Simulation summary

[SnCl(OH)3(H2O)2]⁰(aq) (distorted octahedral structure, 2S + 1 = 1) was studied in B3LYP-D4/C-PCM with no outer waters, where its Sn–Cl bond length equals 2.440 angstrom, its shortest Sn–OH bond length equals 2.016 angstrom, its longest Sn–OH bond equals 2.028 angstrom, its shortest bond distance between tin and an aqua ligand equals 2.265 angstrom and its longest Sn–water bond distance equals 2.300 angstrom.

aqueous [SnCl3]⁻ (trigonal pyramidal, singlet) was studied in B3LYP-D4/C-PCM with no outer waters, where its Sn–Cl bond length equals 2.557 angstrom.